Computed values

We ran DFT (PBEsol) on LuSc$_{5}$Se$_{4}$O$_{4}$ (space group P$\bar{1}$, no. 2) and found that its electronic DOS in a window of about ±0.4 eV centered on the Fermi energy is 0.273 states/eV per atom.

We ran DFT (PBEsol) on Nb$_{8}$Sn$_{3}$AuC$_{4}$ (space group Imm2, no. 44) (under 1.5 GPa pressure) and found that its electronic DOS in a window of about ±0.4 eV centered on the Fermi energy is 0.495 states/eV per atom.

We ran DFT (PBEsol) on Zr4NO (space group I41md) (-3% uniaxial strain along [001]) (remark: doubtful: the average over energy may be far from the value at the Fermi level itself, and can even change the other way) and found that its electronic DOS in a window of about ±0.4 eV centered on the Fermi energy is 0.502 states/eV per atom.

We ran HSE06 hybrid DFT on TaMnSe$_{5}$ (space group P2$_{1}$/m, no. 11) (remark: not the ground state) and found that its electronic DOS in a window of about ±0.4 eV centered on the Fermi energy is 0.157 states/eV per atom, its electron spin polarization in an energy window around E$_{F}$ is 58.24 % and its largest atomic spin magnetic moment is 4.036 μB.

When Ni$_{9}$ZnSb$_{2}$ (space group P4/mmm, no. 123) is calculated with r2SCAN+SOC, the electronic DOS in a window of about ±0.4 eV centered on the Fermi energy is 0.596 states/eV per atom, the largest atomic spin magnetic moment is 0.490 μB and the largest absolute orbital contribution to an atom's magnetic moment is 0.029 μB.

When MoW$_{2}$S$_{8}$ (space group P$\bar{3}$m1, no. 164) is calculated with MS1, the electronic DOS in a window of about ±0.4 eV centered on the Fermi energy is 0.448 states/eV per atom.

We ran HSE06 hybrid DFT on ZrIrAs (space group P4$_{2}$/mmc, no. 131) and found that its electronic DOS in a window of about ±0.4 eV centered on the Fermi energy is 0.485 states/eV per atom.

When Ca$_{3}$Au$_{2}$Zn$_{2}$Sb$_{4}$ (space group P$\bar{3}$m1, no. 164) ((0001)-plane biaxial strain: +1.2%) is calculated with r2SCAN meta-GGA, the electronic DOS in a window of about ±0.4 eV centered on the Fermi energy is 0.094 states/eV per atom, the strain energy E$_{s}$ is 3.373 meV/atom and the mean in-plane stress σ$_{∥}$ (positive = tensile) is 1.750 GPa.

When TiZr$_{15}$ (space group Pm$\bar{3}$m, no. 221) is calculated with r2SCAN meta-GGA, the electronic DOS in a window of about ±0.4 eV centered on the Fermi energy is 1.828 states/eV per atom.

When HfZr$_{3}$STe$_{7}$ (space group P3m1, no. 156) ((0001) biaxial strain, ε$_{∥}$ = +1.6%, ε$_{⊥}$ = 0) is calculated with HSE06+D3(BJ), the electronic DOS in a window of about ±0.4 eV centered on the Fermi energy is 0.130 states/eV per atom.

We ran r2SCAN+rVV10 on CrNi$_{3}$As$_{2}$ (space group Ibam, no. 72) and found that its electronic DOS in a window of about ±0.4 eV centered on the Fermi energy is 0.711 states/eV per atom, its electron spin polarization in an energy window around E$_{F}$ is -13.04 % and its largest atomic spin magnetic moment is 2.395 μB.

When Co$_{6}$Al$_{5}$Ga$_{3}$ (space group Pm, no. 6) is calculated with HSE03, the electronic DOS in a window of about ±0.4 eV centered on the Fermi energy is 0.498 states/eV per atom.

We ran DFT (PBEsol) on Pt$_{2}$S$_{3}$Te (space group P$\bar{1}$, no. 2) and found that its electronic DOS in a window of about ±0.4 eV centered on the Fermi energy is 0.231 states/eV per atom.

When HfTiV$_{2}$Ge$_{2}$ (space group I4mm, no. 107) is calculated with r2SCAN meta-GGA, the electronic DOS in a window of about ±0.4 eV centered on the Fermi energy is 0.561 states/eV per atom.

We ran SG4 on PdNi$_{3}$Au$_{3}$In$_{5}$ (space group P3m1, no. 156) and found that its electronic DOS in a window of about ±0.4 eV centered on the Fermi energy is 0.493 states/eV per atom.

When Y$_{3}$Ni$_{4}$Pb$_{4}$ (space group Immm, no. 71) (in the Y$_{3}$Ni$_{4}$Ge$_{4}$ lattice) is calculated with r2SCAN+rVV10, the electronic DOS in a window of about ±0.4 eV centered on the Fermi energy is 0.479 states/eV per atom.